Calculated properties

We ran DFT-r2SCAN on a Ga dangling bond backed by two As atoms and one O atom near the Al2O3 interface with the cation-terminated (001) face of In0.5Ga0.5As (0.5 Å into the In0.5Ga0.5As from interface 2, the lower cation-terminated (001) face of In0.5Ga0.5As against Al2O3, total charge +1, reaction: Ga-H → bare Ga + H in a nearby bond) (remark: one path at one site in one model; the bonds that change differ from those named; not checked against measurements) and found that its energy of the transition state relative to the neutral passivated site alone and a hole at the valence edge of In0.5Ga0.5As is 1.26 eV.